First-principles data

We ran a dielectric-dependent hybrid + spin-orbit coupling on a β-(Al<sub>x</sub>Ga<sub>1−x</sub>)<sub>2</sub>O<sub>3</sub> (x = 0.25)/β-Al<sub>0.5</sub>In<sub>0.25</sub>Ga<sub>1.25</sub>O<sub>3</sub> heterostructure on a (−201) β-Ga<sub>2</sub>O<sub>3</sub> substrate (remark: this method failed a lab check: barrier for holes) and found that its hole barrier from the first layer into the second is -0.164 eV.
We ran r2SCAN+rVV10 on ZrAl<sub>3</sub>(101) on a CoSi<sub>2</sub>(110) substrate and found that its work of separation is 3.16 J/m², its shortest distance across is 2.23 Å and its contact potential is -0.750 eV.
When the Cu<sub>3</sub>Au(111)/La-ended La<sub>2</sub>SiO<sub>5</sub>(010) interface is calculated with r2SCAN+rVV10 (remark: this method failed a lab check: a work of adhesion's change between two substrates), the work of separation is 0.830 J/m², the work of adhesion (at most twice the metal's surface energy) is 0.829 J/m² and the contact angle is 119 degrees.
We ran HSE06 + spin-orbit coupling on an In<sub>0.1875</sub>Al<sub>0.8125</sub>As<sub>0.3125</sub>P<sub>0.6875</sub>/Ge heterostructure on a (110) Ge substrate (remark: this method failed a lab check: barrier for electrons) and found that its electron barrier from the first layer into the second is 0.0142 eV.
When Pm-3m LaAlO3(110) on P4/nmm BiOF(001), fit 2 is calculated with r2SCAN+rVV10 with HSE06 band edges, the valence offset (film less substrate) is 0.639 eV and the conduction offset (film less substrate) is 1.30 eV.
We ran PET-MAD, on structures that it relaxed and DFT didn't on the (10-14) face of scandium zirconium nitride ScZrN<sub>2</sub> in R-3m, #166 (remark: on (10−14), with the saddle 0.47 eV below the gas) and found that its barrier to splitting gaseous H2O by a learned potential, which relaxed the structures is 0.00 eV.
When the GeAsSe(001)/TmN(100) heterojunction is calculated with r2SCAN+rVV10 with HSE06 band edges (remark: 4f levels left out), the valence offset (film less substrate) is -1.43 eV and the conduction offset (film less substrate) is -0.0905 eV.
When R-3m RbNdO2(0001) on P63mc ZnO(10-10) is calculated with r2SCAN+rVV10, the work of separation is 0.367 J/m², the shortest distance across is 3.08 Å and the interface dipole is -2.78 eV.